First-principles data

We ran r²SCAN+rVV10 on the (10-11) surface plane of Th<sub>5</sub>Tc<sub>3</sub> intermetallic (P6<sub>3</sub>/mcm) and found that its work function is 3.06 eV.

Experimentally, ZnGeN2 (Pna21) has a band gap of 3.3 eV (orthorhombic, direct). When orthorhombic ZnGeN<sub>2</sub> (Pna2<sub>1</sub>) is calculated with DD-RSH-CAM, the calculated E<sub>g</sub> (DD-RSH-CAM) is 3.81 eV.

We ran DFT-HSE06 on cubic CdO<sub>2</sub> and found that its calculated electronic band gap is 3.15 eV.

When rock-salt BaTe (Fm-3m) is calculated with DFT-HSE06, the calculated direct band gap is 2.76 eV and the calculated band gap including spin-orbit coupling is 2.05 eV.

When GdRhIn intermetallic (P-62m) is calculated with DFT-r2SCAN (remark: the magnetic order is undecided), the maximum atomic magnetic moment μ<sub>max</sub> is 7.10 μ_B, the μ_0M_s is 0.00 T, the Fermi-level spin polarization magnitude is 0.00 % and the magnetic energy difference ΔE = E<sub>other</sub> − E<sub>FM</sub> (lowest-energy other order) is -3 meV per magnetic atom.

We ran DFT (LDA) on zirconium gallium oxide (Zr<sub>3</sub>GaO) (Cmcm) and found that its volumetric mass density is 7.40 g/cc, its energy above the convex hull of competing phases is -11 meV/atom and its N(E<sub>F</sub>) is 0.47 per eV per atom.

We ran r²SCAN+rVV10 on rubidium ruthenium sulfide (RbRu<sub>2</sub>S<sub>2</sub>) (I4/mmm) and found that its volume per atom is 19.9 Å^3/atom.

We ran DFT-r2SCAN on a neutral zinc vacancy in ordered Mg<sub>0.75</sub>Zn<sub>0.25</sub>Te (I-42m) (zinc-rich environment) and found that its defect formation enthalpy ΔH<sub>f</sub> is 3.40 eV.

When rubidium palladium sulfide (Rb<sub>2</sub>PdS<sub>8</sub>) (I4<sub>1</sub>/acd) is calculated with r²SCAN+rVV10, the volumetric mass density is 3.03 g/cc and the E<sub>coh</sub> per atom is 3.31 eV/atom.

We ran r²SCAN+rVV10 on ScRu<sub>2</sub>Sn intermetallic (Fm-3m) and found that its formation energy from the elements is -0.56 eV/atom.

We ran DFT-r2SCAN on Na₃Te₄U (P2/c) and found that its K<sub>0</sub> is 23 GPa.

When the (10-10) surface plane of thallium telluride (Tl<sub>3</sub>Te<sub>2</sub>) (P-3m1) is calculated with DFT-r2SCAN, the work function is 3.95 eV.